formula  space group  case  functional  remark  result
VSn₃S₄Te₄  P3m1, No. 156  -  rMS-RPBEl  doubtful: it includes the strain energy of another functional's geometry  formation enthalpy -0.20 eV per atom
CeMnCuGe₂  I-4m2, No. 119  -  DFT (PBEsol)  doubtful  unit cell dimension c 10.39 Å
LaAg₇O₁₂  Im-3, No. 204  -  DFT (r2SCAN)  -  mean density of states in a window of roughly ±0.4 eV centred on E_F 0.308 states/eV per atom
Sn₃CuAu₂  R-3c, No. 167  -  SevenNet-l3i5 (machine-learned potential)  -  lowest zone-centre optic mode frequency (negative when imaginary) 43.14 cm⁻¹
Rb₂TlGaCl₆  P4/mmm, No. 123  -  TPSS  -  mean density of states in a window of roughly ±0.2 eV centred on E_F 0.166 states/eV per atom
Sn₃Si₃N₈  C2, No. 5  uniaxial strain ε = +0.5% along [001]  GW (G0W0@r²SCAN)  -  calculated energy gap 2.85 eV
Pb₅Mg₂Se₂Te₅  R3m, No. 160  -  DFT (r2SCAN)  -  conduction-band effective mass 0.24 m_e
BaInO₃  Pm-3m, No. 221  -  DFT (PBEsol)  -  average volume per atom 14.8 Å^3/atom
Pt₂NiAl₃  P-4m2, No. 115  P = 16 GPa  LAK  -  mean density of states in a window of roughly ±0.2 eV centred on E_F 0.441 states/eV per atom
Fe₆PtPd  C2/m, No. 12  ordered variant in C2/m  EAM (force field)  -  bulk elastic modulus 147 GPa
1T-PdSe₂  P-3m1, No. 164  +1.2% shear, axes [0001] and [1-100]  DFT (r2SCAN)  -  mean density of states in a window of roughly ±0.2 eV centred on E_F 0.373 states/eV per atom; Fermi velocity averaged over the Fermi surface 4.972 10⁵ m/s; strain energy 0.146 meV/atom; shear stress τ 0.153 GPa
C₆H₈As₂  P2₁/c, No. 14  -  HSE06+D3(BJ)  -  calculated E_g (direct) 1.729 eV; directionally averaged hole effective mass (harmonic mean) 0.469 m_e